Simulation summary

According to r2SCAN, MnCu2Ge (Cmcm) has a magnetization M of 0.9 μ_B/atom. As measured, MnCu2Ge (tetragonal) has a saturation moment per atom of 0.71 μB (printed as average moment per Mn atom).
According to r2SCAN, the (100) HfMn2P2 surface (I4/mmm, No. 139) (7.6 Å film) (remark: doubtful) has a magnetization M of 0.4 μ_B/atom.